[GGA-PBEsol] MnFe4Ni (P-1), neutral iron monovacancy (next to 9 Fe, 1 Mn and 2 Ni), supercell of 36 atoms (remark: doubtful): average outward relaxation of the first-neighbor shell around the defect = -0.027 Å, largest host-atom relaxation distance = 0.100 Å
[r²SCAN] Ru3P2 (P-3m1), neutral ruthenium on the phosphorus site, supercell of 30 atoms: average outward relaxation of the first-neighbor shell around the defect = 0.089 Å, largest host-atom relaxation distance = 0.175 Å
[r²SCAN] Au12Ag3Ga (P4/mmm), neutral gold on the silver site (site 1 of 2), supercell of 32 atoms: average outward relaxation of the first-neighbor shell around the defect = 0.004 Å, largest host-atom relaxation distance = 0.007 Å
[r²SCAN] Zr4ZnC2Bi (P-6m2), neutral zirconium on the bismuth site, supercell of 32 atoms: average outward relaxation of the first-neighbor shell around the defect = 0.004 Å, largest host-atom relaxation distance = 0.109 Å
[r²SCAN] Mg3Pd12Ag (P4/mmm), neutral magnesium monovacancy (site 1 of 2), supercell of 32 atoms: average outward relaxation of the first-neighbor shell around the defect = -0.045 Å, largest host-atom relaxation distance = 0.101 Å
[r²SCAN] Sc3Hf5N8 (R-3m), neutral hafnium on the scandium site, supercell of 32 atoms: average outward relaxation of the first-neighbor shell around the defect = -0.012 Å, largest host-atom relaxation distance = 0.016 Å
[r²SCAN] Ba3Au9Sn2 (C2/m), neutral tin monovacancy, supercell of 28 atoms: average outward relaxation of the first-neighbor shell around the defect = 0.077 Å, largest host-atom relaxation distance = 0.270 Å
[r²SCAN] Nb14WMn (P4/mmm), neutral niobium monovacancy (site 2 of 5), supercell of 32 atoms: average outward relaxation of the first-neighbor shell around the defect = -0.108 Å, largest host-atom relaxation distance = 0.113 Å